Computed values

At the WC level, Y₂Sc₄AlGaN₈ (space group P1, No. 1) (remark: doubtful: it includes the strain energy of another functional's geometry) shows an energy of mixing from YSc2AlN4 and YSc2GaN4 in the Cm structure of 0.724 meV/atom.